{"compound": "Cu2MoSe4", "space_group": "P-42m, No. 111", "method": "optPBE-vdW", "remark": "doubtful: it includes the strain energy of another functional's geometry", "formation energy per atom [eV atom⁻¹]": -0.33}
{"compound": "RhZn2Ga", "space_group": "P6_3/mmc, No. 194", "method": "PET-OMat-S (machine-learned potential)", "formation energy per atom [eV atom⁻¹]": -0.34}
{"compound": "LaHfAs2", "space_group": "R-3m, No. 166", "method": "PET-OMat-S (machine-learned potential)", "formation energy per atom [eV atom⁻¹]": -1.27}
{"compound": "BaAu2Si", "space_group": "I4_1/amd, No. 141", "method": "SevenNet-0 (machine-learned potential)", "formation energy per atom [eV atom⁻¹]": -0.57}
{"compound": "CsMo3Te3", "space_group": "P63/m", "method": "MS-PBEl", "remark": "doubtful: it includes the strain energy of another functional's geometry", "formation energy per atom [eV atom⁻¹]": -0.53}
{"compound": "RhCoRu2Ni2", "space_group": "Cm, No. 8", "method": "GGA-PBEsol", "remark": "doubtful: it relaxed to a cell whose proportions differ from the given one's by over 8%", "formation energy per atom [eV atom⁻¹]": 0.12}
{"compound": "MgCdZn2S4", "space_group": "P3m1", "method": "PET-OMat-S+D3(BJ) (machine-learned potential)", "formation energy per atom [eV atom⁻¹]": -0.96}
{"compound": "Fe2Se3", "space_group": "R-3c", "method": "HSE06 hybrid DFT", "remark": "doubtful: it includes the strain energy of another functional's geometry", "formation energy per atom [eV atom⁻¹]": 0.05}
{"compound": "Ti3MoZn2", "space_group": "Cmmm", "method": "AM05", "formation energy per atom [eV atom⁻¹]": -0.20}
{"compound": "Ag2HgGeTe4", "space_group": "I-42m", "method": "GGA-PBEsol", "formation energy per atom [eV atom⁻¹]": -0.06}
{"compound": "SrZn2Sn2", "space_group": "P2_1/m, No. 11", "method": "GGA-PBEsol", "formation energy per atom [eV atom⁻¹]": -0.39}
{"compound": "Zr5GaSn2", "space_group": "I4/mcm", "method": "r²SCAN+SOC", "remark": "doubtful: it includes the strain energy of another functional's geometry", "formation energy per atom [eV atom⁻¹]": -0.65}